Task: estimate the r2SCAN result for SrAuSn (P-6m2).
Answer: real dielectric function ε1(633 nm) 3.3 and imaginary relative permittivity (2nk) at 633 nm 21

Task: estimate the r2SCAN result for Sr3Ga2Sn3 (Cmcm).
Answer: real dielectric function ε1(633 nm) 10 and imaginary relative permittivity (2nk) at 633 nm 20